Calculated properties

crystal  symmetry  system  theory  result
CsLi2TeI  I4mm  -  HSE06+BSE  binding energy E_bind of the lowest momentum-direct exciton 0.514 eV; lowest optically allowed excitonic transition energy 3.179 eV; refractive index at 589 nm including excitonic effects 2.253
RbAsH2  Imm2  -  DFT-PBEsol  density 2.874 g/cc; average nearest-neighbor distance 1.902 Å; unit-cell parameter a 4.507 Å; cell parameter along the b axis 5.684 Å; c lattice constant 7.327 Å; mean distance between the rubidium site and the 5 closest atoms 3.103 Å
Mo2Ru4AgAl  R-3m  uniaxial strain ε = -2.4% along [0001]  DFT-r2SCAN  volume 14 Å³/atom
Bi2S2Te  C2/m  uniaxial strain ε = +1.5% along [100]  r²SCAN+D3(BJ)  unit-cell parameter a 7.306 Å; cell parameter along the b axis 4.137 Å; c lattice constant 9.903 Å; density 6.997 g/cc; average nearest-neighbor distance 2.843 Å; shortest S–neighbor distance in the first coordination shell 2.746 Å
TeO3  R-3c  ε_biax = +1.6% in the (10-10) plane  DFT-PBEsol  minimum optical phonon frequency ω_min at the Γ point (imaginary modes negative) 187.6 1/cm
Pd3Nb2O8  P-1  -  DFT-HSE06  formation energy from the elements -1.6 eV atom⁻¹
Mg2Cd3S5  R-3m  ε_biax = +1% in the (10-10) plane  PET-OMAD-S+D3(BJ) (machine-learned potential)  volume 18 Å³/atom
orthorhombic YInO3  -  -  DD-r²SCANH  calculated min. direct gap 5.334 eV
ZrZnAg  I4mm  -  PET-OMAD-S (machine-learned potential)  formation energy from the elements -0.2 eV atom⁻¹
Ir2CuAl  Fm-3m  -  DFT-PBEsol  density of states within about 0.2 eV of the Fermi energy 0.962 states/eV per atom; mean Fermi velocity ⟨vF⟩ 3.763 10⁵ m/s; GH 109.5 GPa; Hill-averaged Young's modulus 287.4 GPa; single-crystal elastic constant C11 338.9 GPa; single-crystal elastic constant C12 213.2 GPa
ZnTe  F-43m  ε_biax = +1.5% in the (111) plane  Stillinger-Weber (force field)  elastic strain energy 3.505 meV atom⁻¹; average in-plane stress (tensile positive) 1.341 GPa
Al6PAs5  C222  ε_biax = +1.5% in the (001) plane  DFT-HSE06  calculated band gap 2.0 eV
LuZnPO  R-3m  -  DFT-PBEsol  hole effective mass (harmonic mean over directions) 0.339 m_0; GH 62.21 GPa; Hill-averaged Young's modulus 157.8 GPa; single-crystal elastic constant C11 205.3 GPa; single-crystal elastic constant C12 82.72 GPa
In5As2Sb3  Imm2  ε_biax = -1.5% in the (001) plane  DFT-PBEsol  minimum optical phonon frequency ω_min at the Γ point (imaginary modes negative) 32.28 1/cm
Tl4AgBr3I2  C2/m  -  DFT-r2SCAN  mean distance between the silver site and the 6 closest atoms 3.080 Å
Sr2Zn3Ge  Pmm2  -  DFT-PBEsol  isotropic aggregate VP 3.993 km s⁻¹; vt (polycrystal) 2.307 km s⁻¹; elastic Debye temperature θD 263.5 K